DFT results

| Formula | System | Method | Remark | Fraction of electrons reflected into a different band |
|---|---|---|---|---|
| zirconium-terminated CrB-type ZrSi(010) with an atomically flat, uncontaminated surface | surface termination: first layer 0.67 Å above second layer ((Si)), primitive in-plane cell | DFT-r2SCAN | not checked against measurements | 0.05 |
| C40 TaSi2(0001) with a flat, clean surface | primitive surface cell | DFT-r2SCAN | not checked against measurements | 0.08 |
| Al-terminated θ-CuAl2(001) with a flat, clean surface | (1×1) surface cell | DFT-r2SCAN | not checked against measurements | 0.11 |
| (100) surface of fcc rhodium covered by an ordered hydrogen overlayer of one atom per primitive surface cell | (1×1) surface cell | DFT-r2SCAN | not checked against measurements; the layer's order was imposed; the layer has no moiré or disorder to scatter from | 0.15 |